Simulation summary

clean Co(0001) surface versus an a-SiO2 surface with 4.1 OH groups per nm², initial uptake of tricarbonyl(trimethylenemethane)ruthenium after the inhibitor ethanol (100 Pa; a full layer wherever it stays), precursor at 10 Pa | transition-state theory on optB88-vdW//r2SCAN+rVV10 (no better than guessing on published processes) (remark: r2SCAN+rVV10 missed its lab check on sticking probabilities; first steps on ideal surfaces, not a film's selectivity; one patch of a glass that a learned potential made; the reference surface relaxed to a lower form; the slab has a lower form; this approach missed its lab check on selectivity; uptake on Co(0001) is rough) | log10 of the uptake rate on Co(0001) over that on SiO2 (150 °C): -14.0